First-principles data

otherwise hydrogen-saturated 2×1 silicon (001) surface, band of the antisymmetric B-H stretch of BH2 bonded to two Si (one mode per cell) at the reacting site after the step B2H6(g) → BH3* + BH3(g) (at the two atoms of one dimer (bare Si and bare Si)), slab model with a cell area of 2.4 nm²; r²SCAN+rVV10 (remark: the product may have lower forms); harmonic wavenumber 2603 cm-1; anharmonic wavenumber (Morse estimate) 2500 cm-1; harmonic wavenumber with D in place of H 1947 cm-1
(101) surface of α-cristobalite SiO2 with 4.9 NH2 groups per nm², band of the N-H stretch of weakly hydrogen-bonded NH2 bonded to Hf and Si (one mode per cell) at the reacting site after the step N-H* + Hf(NEtMe)4 → N-Hf(NEtMe)3* + HNEtMe, slab model with a cell area of 1.6 nm²; r²SCAN+rVV10 (remark: such values missed their lab check in r2SCAN+rVV10; one of several forms of this termination; the product may have lower forms); harmonic wavenumber 3314 cm-1; harmonic wavenumber with D in place of H 2407 cm-1